First-principles data

Within DFT (LDA), hexagonal Ta₅Sb (P6̄2m) is found to have a volume of 17.8 A^3/atom.
Within DFT-HSE06, a sheet of NbMoS4 is found to have a near-Fermi-level density of states (DOS, window half-width ≈ 0.2 eV) of 0.301 states/eV per atom.
Within SevenNet-l3i5 (machine-learned potential), orthorhombic Mn₂Pd₃Ni₃ (Pmmm) is found to have a heat of formation of -0.14 eV/atom.
Within DFT-r2SCAN, triclinic Cu₂InAlS₂Se₂ (P1) (at 6 gigapascals) is found to have a calculated smallest direct gap of 1.230 eV.